DFT results

1. Pd2Ni [I4/mmm]: MEAM (force field) bulk modulus B 189 GPa
2. NaSrAs [F-43m]: MACE-MPA-0 (machine-learned potential) bulk modulus B 31 GPa